1. YZrPt6 (P4/mmm, #123): r2SCAN meta-GGA plasma energy ħω_p 3.64 eV, √⟨v_F²⟩ 4.53 ×10⁵ m/s, figure of merit ρ_0λ 19.1 ×10⁻¹⁶ Ω m², plasma frequency along the direction where it is lowest 3.40 eV, maximum plasma energy ħω_p 3.75 eV, ρ_0λ along the best axis 18.4 ×10⁻¹⁶ Ω m²
2. Sr2RhAgC (P4/mmm, #123): r2SCAN meta-GGA plasma energy ħω_p 4.22 eV, √⟨v_F²⟩ 7.05 ×10⁵ m/s, figure of merit ρ_0λ 20.0 ×10⁻¹⁶ Ω m², plasma frequency along the direction where it is lowest 2.12 eV, maximum plasma energy ħω_p 6.66 eV, ρ_0λ along the best axis 8.18 ×10⁻¹⁶ Ω m²
3. YPd4In8 (I4/mmm, #139): r2SCAN meta-GGA plasma energy ħω_p 4.45 eV, √⟨v_F²⟩ 6.97 ×10⁵ m/s, figure of merit ρ_0λ 18.9 ×10⁻¹⁶ Ω m², plasma frequency along the direction where it is lowest 4.32 eV, maximum plasma energy ħω_p 4.50 eV, ρ_0λ along the best axis 17.4 ×10⁻¹⁶ Ω m²
4. Sr2Mg2Zn15 (R-3m): r2SCAN meta-GGA plasma energy ħω_p 4.71 eV, √⟨v_F²⟩ 6.51 ×10⁵ m/s, figure of merit ρ_0λ 15.6 ×10⁻¹⁶ Ω m², plasma frequency along the direction where it is lowest 4.46 eV, maximum plasma energy ħω_p 4.82 eV, ρ_0λ along the best axis 15.1 ×10⁻¹⁶ Ω m²